With rev-vdW-DF2, we obtain for CuAsTe (Pbcn) an average DOS within approximately ±0.4 eV of the Fermi level of 0.215 states/eV per atom.
Calculations on Sn5S2Se2Te (R3m) (-0.8% biaxial strain in the (10-10) plane) with r2SCAN meta-GGA (remark: doubtful: the cells may differ in a second way, such as a distortion that only some of them made, so their differences needn't come from the stated change) yield a strain energy E$_{s}$ of -1.298 meV/atom and an avg. in-plane stress (+ = tension) of 0.497 GPa.